{"compound": "a free-standing (001) film of 6 cation layers cut from monoclinic (P21/c) ZrO2", "system": "2×1 cell, bare, doped with 1 Ge for Zr per 54 Å² cell, dopants in the middle layers", "method": "one-shot HSE06 on r2SCAN+rVV10 orbitals and geometries", "remark": "not checked against measurements; the doped film is only metastable", "Ge solution energy with rutile GeO2 as reactant and monoclinic ZrO2 as product [eV per Ge]": 0.613}